Calculated properties

BaAs2P [#12] / r2SCAN / formation energy from the elements: -0.79 eV/atom
Al6SbPAs4 [#8] / PET-OMAD-S (machine-learned potential) / formation energy from the elements: -0.38 eV/atom
YInO3 [P63cm] / rVV10 (remark: doubtful: it includes the strain energy of another functional's geometry) / formation energy from the elements: -2.78 eV/atom
Cd3SnS4 [#121] / PET-OMAD-S (machine-learned potential) / formation energy from the elements: -0.49 eV/atom